Computed values

tetragonal AlAuIn$_4$Te$_8$ in #111
functional: TPSS
computed minimum direct band gap: 0.448 eV

tetragonal AgCsO$_4$Os in #82, in the unit cell of CsNaOsO$_4$
functional: DFT-PBEsol
min. optical phonon freq. at Γ (imag. as negative): 46.08 cm⁻¹

tetragonal CuGa$_3$P$_2$Se$_2$ in #115
functional: DFT-PBEsol
min. optical phonon freq. at Γ (imag. as negative): 57.22 cm⁻¹
direction-averaged lattice contribution to the thermal conductivity at 300 K: 12.16 W m-1 K-1
in-plane (⊥ c) lattice thermal conductivity at 300 K: 14.12 W m-1 K-1
c-axis κ$_{lat}$ at 300 K: 8.252 W m-1 K-1
average lattice thermal conductivity of the isotopically pure crystal at 300 K: 12.45 W m-1 K-1

Sc4Zn3Mg in R-3m
functional: DFT-PBEsol
volume per atom: 18.9 A^3/atom

orthorhombic CO$_2$ in #62, 2 GPa
functional: HSE06+D3
min. optical phonon freq. at Γ (imag. as negative): 56.13 cm⁻¹

orthorhombic AuNb in #51, in the unit cell of NbPt
functional: DFT-HSE06
remark: doubtful
mean Fermi speed: 5.316 10⁵ m/s

rhombohedral AgBi$_2$Sc$_3$Se$_8$ in #160
functional: r2SCAN+D3(BJ)-ATM+SOC
harmonic average of the effective mass of holes over crystal directions: 0.493 m_e

Ag in Fm-3m, +2% uniaxial strain along [110]
functional: DFT-r2SCAN
EPC constant λ: 0.146
electron mean free path at 300 K: 48.12 nm
experiment: unstrained Ag (Fm-3m): electron–phonon coupling constant = 0.11 (tunnelling)

monoclinic CdMgSSe$_2$Zn in #9
functional: WC
remark: doubtful: it includes the strain energy of another functional's geometry
heat of formation: -0.86 eV per atom

triclinic O$_{16}$Sn$_7$Zr in #1
functional: DFT-PBEsol
remark: doubtful: the cell isn't fully relaxed
⟨ε$_∞$⟩: 5.540
mean long-wavelength refractive index: 2.354

orthorhombic O$_6$PdPt$_2$Sr in #65, (100) plane strained biaxially by +1.5%
functional: DFT-PBEsol
density of states within about 0.2 eV of the Fermi energy: 0.220 states/eV per atom
energy relative to the unstrained structure: 5.000 meV atom⁻¹
mean in-plane stress (negative in compression): 4.054 GPa

cubic CuMgNiSn in #216
functional: DFT-PBEsol
heat of formation: -0.19 eV per atom

tetragonal Cu$_3$Si in #123, in the unit cell of Ru$_3$Si
functional: DFT-r2SCAN
basal-plane ρλ: 7.971 10⁻¹⁶ Ω m²
ρλ figure of merit for c-axis transport: 10.55 10⁻¹⁶ Ω m²

zinc-blende CdS, (110) plane strained biaxially by +1%
functional: Stillinger-Weber (force field)
energy relative to the unstrained structure: 2.059 meV atom⁻¹
mean in-plane stress (negative in compression): 1.311 GPa

cubic IrTa$_7$ in #200
functional: DFT-r2SCAN
volume per atom: 17.6 A^3/atom

tetragonal CaInNSr$_2$ in #123
functional: DFT-HSE06
density of states within about 0.2 eV of the Fermi energy: 0.673 states/eV per atom

tetragonal Al$_3$LaMg$_4$ in #123
functional: DFT-r2SCAN
computed band-gap energy: 0.00 eV

Pd3AgCu2 in P-3m1
functional: EAM (force field)
bulk modulus B$_0$: 155 GPa

orthorhombic Cu$_2$LaPt$_3$ in #65
functional: BEEF-vdW
density of states within about 0.2 eV of the Fermi energy: 0.425 states/eV per atom

InGa4AlN6 in P3m1
functional: DFT-r2SCAN
volume per atom: 11.9 A^3/atom

cubic Ir$_7$Rh in #225
functional: DFT-r2SCAN
heat of formation: 0.00 eV per atom

ZrV3C4 in Pm-3m
functional: DFT-HSE06
volume per atom: 9.8 A^3/atom

GaSb, (001) plane strained biaxially by +1%
functional: PET-OMat-S (machine-learned potential)
energy relative to the unstrained structure: 1.369 meV atom⁻¹
mean in-plane stress (negative in compression): 0.741 GPa

Mn4GaAl in Cmmm, -2.4% biaxial strain in the (001) plane
functional: PET-OMat-S (machine-learned potential)
volume per atom: 11.2 A^3/atom